Simulation summary

Q: What does r2SCAN give for V_Sn[0] in Ni₃InSnSe₂ (No. 166) (28-site supercell)?
A: The electronic DOS in a window of about ±0.4 eV centered on the Fermi energy is 0.513 states/eV per atom.

Task: estimate the revTPSS result for Mg₂LaPt₂ (No. 69).
Answer: electronic DOS in a window of about ±0.4 eV centered on the Fermi energy 0.487 states/eV per atom

Task: estimate the r2SCAN result for Sb_Se (next to 3 Cu and 1 Si) in Cu₂SiSe₃ (No. 44) (1 out of 15).
Answer: electronic DOS in a window of about ±0.4 eV centered on the Fermi energy 0.188 states/eV per atom

Task: estimate the HSE06 result for NbW3Rh4Ni8 (I4/mmm).
Answer: electronic DOS in a window of about ±0.4 eV centered on the Fermi energy 0.723 states/eV per atom and alloy formation enthalpy from the P4/mmm parent compounds WRhNi₂ and NbRhNi₂ 4.816 meV per atom

Q: What does MS1 give for Sb_W in ordered TaW₀.₅Mo₀.₅S₄ (No. 187) (1 out of 4) (remark: doubtful: the cells may differ in a second way, such as a distortion that only some of them made, so their differences needn't come from the stated change)?
A: The electronic DOS in a window of about ±0.4 eV centered on the Fermi energy is 0.376 states/eV per atom.

Task: estimate the optB88-vdW result for SrRhAs (No. 198).
Answer: electronic DOS in a window of about ±0.4 eV centered on the Fermi energy 0.336 states/eV per atom

Q: What does BEEF-vdW give for S_Te in HfPtSe₂Te₂ (No. 164) (1 out of 8)?
A: The electronic DOS in a window of about ±0.4 eV centered on the Fermi energy is 0.183 states/eV per atom.

Task: estimate the r2SCAN+rVV10 result for a neutral P vacancy in LaCo2BP (I4mm) (25-atom cell).
Answer: electronic DOS in a window of about ±0.4 eV centered on the Fermi energy 0.593 states/eV per atom